Calculated properties

We ran RPBE at r2SCAN's lattice on Si_Al–Ca_La in rhombohedral AlLaO3 (charge 0, C1 symmetry) and found that its mean distance from Si to 6 O neighbours (for the defect's Si) is 1.820 Å. When Si_Al–Ga_Al in corundum (Al2O3) (charge -1, C3 symmetry) is calculated with PBEsol at r2SCAN's lattice, the mean distance from Si to 6 O neighbours (for the defect's Si) is 1.817 Å.